Compound  Symmetry  Case  Functional  Remark  Result  lab value
Zr2CrN3  Immm, orthorhombic  (010) facet, 9.0 Å thick film  DFT (LDA)  -  density of states within about 0.2 eV of the Fermi energy 0.316 states/eV per atom; largest atomic spin magnetic moment 3.397 μ_B  -
PtPd6Au2  C2/m, monoclinic  -  DFT (PBEsol)  -  bulk modulus K 207 GPa  -
Ta2AuAl  I4/mmm, tetragonal  (100) facet, 3.9 Å thick film  PET-MAD-S 1.6 (machine-learned potential)  -  surface energy γ 2.24 J/m^2  -
CdSeO4  Pmn21  (100) surface, 6.6 Å film  HSE06@PBE  -  computed minimum vertical band gap 4.489 eV  -
Zr4NiZn3  P4/mmm  (110) surface, 9.2 Å film  HISS  doubtful: it includes the strain energy of another functional's geometry  surface energy γ 1.79 J/m^2  -
ordered GaTe0.375Se0.625  Cm, monoclinic  -  r2SCAN-L  doubtful: it includes the strain energy of another functional's geometry  ΔEf -0.55 eV atom⁻¹  -
γ-ZrH  P42/mmc, tetragonal  (101) facet, 10.8 Å thick film  WC  -  electron work function 3.92 eV  -
Mn2Fe3Co2  C2/m, monoclinic  (110) facet, 3.8 Å thick film  hybrid DFT (HSE06)  doubtful: it includes the strain energy of another functional's geometry  surface energy γ 1.94 J/m^2  -
Hf3TiBi2P2  P3m1, trigonal  -  MGGAC  -  density of states within about 0.4 eV of the Fermi energy 0.324 states/eV per atom  -
Zn3S2Se  Cmc21  -  hybrid DFT (HSE06)  -  volume per atom 21.0 Å^3/atom  -
Sn5Ge4Si7  Pm  neutral Sn vacancy (next to 1 Ge, 2 Si and 1 Sn), 32-atom cell  hybrid DFT (HSE06)  -  computed E_LUMO − E_HOMO 0.000 eV  -
BaPtSi3  I4mm, tetragonal  -  HISS  -  computed energy gap 0.00 eV  band gap 0 eV (BaNiSn3 type, a metal, no gap)